bare Si(100), with buckled dimers (p(2×2)) versus amorphous Si2N2O with 1.7 NH2, 3.4 OH and 3.4 NH per nm², initial uptake of Si2H6 with no inhibitor, precursor at 10 Pa by transition-state theory on HSE06-D3(BJ)//r2SCAN+rVV10 (no better than guessing on published processes) (remark: r2SCAN+rVV10 missed its lab check on sticking probabilities; first steps on ideal surfaces, not a film's selectivity; one patch of a glass that a learned potential made; the limits are for a further step that takes 1 s or no time; the slab has a lower form; this approach missed its lab check on selectivity) => lower limit of the log10 uptake rate ratio (bare Si/Si2N2O) at 500 °C 7.1, lower limit of the log10 uptake rate ratio (bare Si/Si2N2O) at 600 °C 5.6, upper bound on log10 of the ratio of the uptake rate on bare Si to that on Si2N2O at 500 °C 8.5, upper bound on log10 of the ratio of the uptake rate on bare Si to that on Si2N2O at 600 °C 7.5